Computed values

Calculations on Cd2Ge2P3Sb (C2) with r²SCAN+rVV10 yield a computed Eg^dir of 0.691 eV.
With optB88-vdW, we obtain for SnAgSb (Ima2) (remark: doubtful: the k-mesh, or the interpolation on it, may be too coarse) an electronic DOS in a window of about ±0.4 eV centered on the Fermi energy of 0.435 states/eV per atom.
With HISS, we obtain for Mo6B2Ge (P312) a cell volume per atom of 14.6 Å³ per atom.
With optB88-vdW, we obtain for AuK4Br2Cl (P2/m) (lattice parameters set to Rb4AuBr2Cl values) a computed bandgap of 3.29 eV.
Calculations on SnGeSeTe (R3m) with mBJ yield a CBM effective mass of 0.26 m_0.
With r²SCAN, we obtain for Pd5ZnSe (P4/mmm) a basal-plane ρe-ph at 300 K of 35.38 micro-ohm cm, a 300 K lattice-scattering resistivity along c of 21.55 micro-ohm cm, an e-ph coupling constant of 0.196 and an electron mean free path λ (300 K) of 11.85 nm.
With HSE06, we obtain for perovskite VRbF3 a magnetic moment per atom of 0.00 μB per atom.
Calculations on Mo3Nb (P42/mmc) with HSEsol+SOC yield a cell volume per atom of 15.9 Å³ per atom.